Calculated properties

According to r2SCAN, a substitutional phosphorus impurity at the arsenic site in Nb₂BAs [P6₃/mmc] (1 out of 8) has an electronic DOS in a window of about ±0.4 eV centered on the Fermi energy of 0.281 states/eV per atom. At the MS-PBEl level, hexagonal PdTe shows an electronic DOS in a window of about ±0.4 eV centered on the Fermi energy of 0.505 states/eV per atom. At the r2SCAN level, the (11-20) surface of Hf2Ni4ZnGa [P-3m1] (10.1 Å film) shows a surface energy per unit area of 2.1 J m⁻². According to vdW-DF-cx, β1-Ni₃Si has an electronic DOS in a window of about ±0.4 eV centered on the Fermi energy of 0.628 states/eV per atom. According to PBEsol, the (010) surface of FeRhS4 [P21/c] (11.0 Å film) has an avg. NN distance r_NN of 2.195 Å, a film thickness (nucleus to nucleus) of 9.501 Å and a shortest interatomic contact of 2.103 Å. According to PBEsol, the (0 1 0) surface of Mg₃S₂Se [Immm] (7.9 Å thick) has an ionization potential (IP) of 5.0 eV. According to PBEsol, the (0 1 0) surface of La₂Mn₂CGe₂ [C2/m] (6.1 Å thick) has an avg. NN distance r_NN of 2.200 Å, a film thickness (nucleus to nucleus) of 4.029 Å and a shortest interatomic contact of 1.791 Å. At the rMS-RPBEl level, the (0 0 1) surface of Ta₆Cr₅Mn [Immm] (13.0 Å thick) shows a work function of 4.5 eV.